Calculated properties

When the gas-phase reaction ZrCl3I⁻ → ZrCl2I⁻ + Cl is calculated with ωB97M-V//ωB97X-D3(BJ) (remark: not checked against measurements; a ground state's spin is unsure), the ΔE_diss(0 K) is 5.10 eV.
When the gas-phase dissociation AsH(OMe)⁺ → As(OMe) + H⁺ is calculated with ωB97M-V//ωB97X-D3(BJ) (remark: not checked against measurements), the ΔE_diss(0 K) is 8.40 eV.
When the gas-phase dissociation (CF3)2C=CH2⁻ → (CF3)2CCH + H⁻ (parent molecule: hexafluoroisobutene) is calculated with ωB97M-V//ωB97X-D3(BJ) (remark: not checked against measurements), the ΔE_diss(0 K) is 4.53 eV.
When the gas-phase dissociation Zr(OH)⁺ → Zr + OH⁺ is calculated with ωB97M-V//ωB97X-D3(BJ) (remark: not checked against measurements; an atom's spin-orbit lowering may be too small), the ΔE_diss(0 K) is 11.95 eV.
When the gas-phase dissociation Ru(CO)4(NMe3)⁺ → Ru(CO)3(NMe3) + CO⁺ is calculated with ωB97M-V//ωB97X-D3(BJ) (remark: not checked against measurements), the ΔE_diss(0 K) is 8.82 eV.
We ran ωB97M-V//ωB97X-D3(BJ) on the gas-phase dissociation Si(SiMe3)Cl2⁻ → Si(SiMe3)Cl⁻ + Cl (remark: not checked against measurements) and found that its ΔE_diss(0 K) is 4.53 eV.
When the gas-phase fragmentation Mn(OH)⁺ → OH⁺ + Mn is calculated with ωB97M-V//ωB97X-D3(BJ) (remark: not checked against measurements), the ΔE_diss(0 K) is 8.72 eV.
When the gas-phase dissociation GaCl3(C2H4)⁺ (in loosely held pieces) → GaCl2(C2H4)⁺ + Cl is calculated with ωB97M-V//ωB97X-D3(BJ) (remark: not checked against measurements; DFT may falsely share the charge between the ion's pieces), the ΔE_diss(0 K) is 1.31 eV.
We ran ωB97M-V//ωB97X-D3(BJ) on Cl⁻ formation from gas-phase WHCl2⁻ by neutral loss of WHCl (remark: not checked against measurements) and found that its ΔE_diss(0 K) is 2.73 eV.
We ran ωB97M-V//ωB97X-D3(BJ) on the gas-phase dissociation Ru(CO)3(thf)⁻ → Ru(CO)2(thf)⁻ + CO (thf: tetrahydrofuran) (remark: not checked against measurements) and found that its ΔE_diss(0 K) is 1.69 eV.
When the gas-phase dissociation InMe(OtBu)⁻ → InMe⁻ + OtBu is calculated with ωB97M-V//ωB97X-D3(BJ) (remark: not checked against measurements), the ΔE_diss(0 K) is 3.59 eV.
When the gas-phase dissociation Hacac⁺ → CH3C(OH)CHCO⁺ + CH3 (parent molecule: acetylacetone (enol)) is calculated with ωB97M-V//ωB97X-D3(BJ) (remark: not checked against measurements), the ΔE_diss(0 K) is 1.29 eV.